Computed values

At the BEEF-vdW level, the (100) surface of monoclinic indium bismuth oxide (In2BiO5) (C2/c, monoclinic) (film 10.3 angstroms in thickness) (remark: doubtful: the cell's symmetry or starting geometry may have kept it from a lower structure) shows a density of states within about 0.2 eV of the Fermi level of 0.346 states/eV per atom.
According to DFT (PBEsol), a (001) film of NbV2Ga2 (about 10 Å thick ({110} on the underlying tetragonal axes), with Ti for the outermost V) has a work function of 3.07 eV.
At the DFT (PBEsol) level, the stannite HgCu2GeTe4(100) surface (I-42m, tetragonal) (film 15.3 angstroms in thickness) shows a surface energy of 0.51 J/m2.
According to HSE06 hybrid DFT, orthorhombic Y-Zn-Al compound Y3Zn2Al3 (Cmcm, orthorhombic) has a theoretical band gap of 0.00 eV.
According to optB86b-vdW, PdAu2Al6 (Immm) has a density of states within about 0.2 eV of the Fermi level of 0.323 states/eV per atom.
According to rVV10, Rh incorporated on the Pt sublattice in rhombohedral PtSe2 (platinum diselenide) (R-3m, rhombohedral) (site fraction 1/8) has a substitution energy of -0.13 eV.
At the r2SCAN meta-GGA level, HfTi2Co2Li3 (Ama2) (remark: doubtful) shows a mean distance to the nearest neighbour of 2.514 Å.
According to r2SCAN meta-GGA, a neutral Al-on-Mo antisite in Mo2Zn9Al3 (P-3m1) (42-atom cell) has a mean outward shift of the defect site's first shell of neighbours of -0.001 Å and a largest shift of a host atom of 0.069 Å.
According to r2SCAN meta-GGA, the (010) surface of orthorhombic calcium niobium bismuth oxide (CaNbBi2O8) (Cmmm, orthorhombic) (film 7.1 angstroms in thickness) has a density of states within about 0.2 eV of the Fermi level of 0.182 states/eV per atom.
According to HSE06 hybrid DFT, Cu3Au2Sn (C2) has a theoretical band gap of 0.00 eV.
According to DFT (PBEsol), Pb incorporated on the Ga sublattice (site 1 of 2) in triclinic Ga2CdSe2Te2 (P1, triclinic) (10% Pb doping) has a net spin moment of the cell of 0.992 μB and a largest spin moment on one atom of 0.124 μB.
At the r2SCAN meta-GGA level, rhombohedral barium strontium lutetium oxide (Ba2SrLu4O9) (R32, rhombohedral) shows a mean electron mass of 0.52 m_e.
At the DFT (PBEsol) level, Al incorporated on the Zn sublattice (site 2 of 5) in triclinic cadmium zinc telluride (Cd2Zn5Te7) (P1, triclinic) (site fraction 1/10) (remark: doubtful) shows a substitution energy of 1.05 eV.
At the r2SCAN+D3(BJ) level, Be substituting for Zn in wurtzite ZnSe (P63mc) (1 in 24) shows a substitution energy of -0.05 eV.
At the r2SCAN meta-GGA level, the (010) surface of monoclinic Sc2Te3 (scandium(III) telluride) (C2/c, monoclinic) (film 18.3 angstroms in thickness) shows a theoretical band gap of 0.63 eV.
At the DFT-LDA level, a neutral In vacancy (site 1 of 3) in In5AlSb6 (P-4m2) (24-atom cell, from the pure elements) (remark: doubtful: it includes the strain energy of another functional's geometry) shows a defect formation energy of 2.69 eV.
According to DFT (PBEsol), a slab model of the (001) surface of Ti-Co-Ga compound TiCoGa2 (roughly 9 angstroms thick, using the ordered phase's crystallographic axes, outermost gallium atoms replaced by silicon) has a mean distance to the nearest neighbour of 2.345 Å, a height between the outermost atoms of 8.251 Å and a distance from a replaced site to the nearest atom of the rest of the film of 2.263 Å.
At the r2SCAN meta-GGA level, monoclinic CdKFCl2 (P21/m, monoclinic) shows a volume of 25.4 Å³/atom.
According to PET-OMat-S+D3(BJ) (machine-learned potential), neutral interstitial La in hexagonal lanthanum chromium aluminum sulfide (La3CrAlS7) (P63, hexagonal) (vs. pure elements, 24 atoms/cell) (remark: doubtful: the cells may differ in a second way, such as a distortion that only some of them made, so their differences needn't come from the stated change) has a defect formation energy of 1.61 eV.
According to DFT (PBEsol), the rhombohedral Ga4HgSb4Te(11-20) surface (R3m, rhombohedral) (film 4.4 angstroms in thickness) has an electron affinity of 3.92 eV.
According to MACE-MPA-0 (machine-learned potential), trigonal HfBaAs2O8 (P-3, trigonal) has an elastic constant C44 of 19.60 GPa and a Poisson's ratio (Hill average) of 0.266.
According to WC, the (100) surface of monoclinic magnesium zirconium titanium oxide (MgZrTiO5) (C2/m, monoclinic) (film 10.0 angstroms in thickness) has an electron affinity of 4.42 eV.
At the DFT (PBEsol) level, Mg3Y3AuCu2 (P-62m) shows a theoretical band gap of 0.00 eV.
According to SG4, tetragonal Rb5Cl4I (I4/mmm, tetragonal) has a hole mass (harmonic mean over directions) of 1.072 m_e.